| compound | space group | method | remark | surface energy [J/m2] |
|---|---|---|---|---|
| monoclinic Mg15Se11Te4(102) surface | P2_1 | DFT (r2SCAN) | perhaps lowered by a distortion | 0.46 |
| inverse spinel CdIn2S4(110) surface | Imma | DFT (r2SCAN) | - | 0.48 |
| orthorhombic sodium niobium oxide NaNbO3(100) surface | Pnma | DFT (r2SCAN) | - | 1.06 |
| hexagonal barium beryllium silicide BaBeSi(11-24) surface | P6_3/mmc | r2SCAN+rVV10 | - | 0.86 |